RPA@r²SCAN run on H5 In1 Na2 [P4/mmm, no. 123] (remark: doubtful: it includes the strain energy of another functional's geometry) finished: ΔEf = 0.08 eV/atom
SCAN run on LiTaO2 [P3m1], P3m1 order with 25% unlike pairs (remark: doubtful: it includes the strain energy of another functional's geometry) finished: ΔEf = -2.02 eV/atom
DFT-PBEsol run on Co7 Ru1 Ta4 [P2/m, no. 10], +1.2% biaxial strain in the (001) plane finished: net magnetic moment μ = 0.21 μ_B/atom
PBE0-1/3 run on Na1 S2 Tb1 [R-3m, no. 166] finished: computed band gap Eg = 4.33 eV
DFT-PBEsol run on Co4 Ge6 Ta1 [I-42m, no. 121], on the lattice of HfCo4Ge6 (remark: doubtful: the average over energy may be far from the value at the Fermi level itself, and can even change the other way) finished: near-Fermi-level density of states (DOS, window half-width ≈ 0.4 eV) = 0.568 states/eV per atom
PET-OMat-S (machine-learned potential) run on Co4 Ga3 V1 [P4/mmm, no. 123] finished: lowest zone-center optical phonon frequency (negative if imaginary) = 92.70 cm-1
r²SCAN-L run on Ge2 Se1 Te1 [Cm, no. 8] (remark: doubtful: it includes the strain energy of another functional's geometry) finished: ΔEf = -0.11 eV/atom
r²SCAN+D3(BJ) run on C₆H₆N₂O₂Te [P-1, no. 2] finished: ΔEf = -0.13 eV/atom